Calculated properties

[r2SCAN meta-GGA] low-density non-crystalline InGaZnO₄ (mass density 5.53 g/cm³), O atom (bonded to 2 In and 1 Ga; 3.83 Å from the defect) at an O vacancy holding one H (charge +1; as H on metal; the missing O was bonded to 4 In; nearest metals In at 2.2 Å, In at 2.3 Å, In at 2.5 Å, In at 2.5 Å and Ga at 3.5 Å) (remark: not checked against measurements; a learned potential made the glass; without the cell's charged background, about 0.2 eV higher per unit of positive charge; with the core hole its sign may differ): initial-state O 1s core-level binding energy shift relative to the O average in the defect-free film = 0.29 eV, initial-state ΔBE(O 1s) vs. the same atom without the defect = 0.14 eV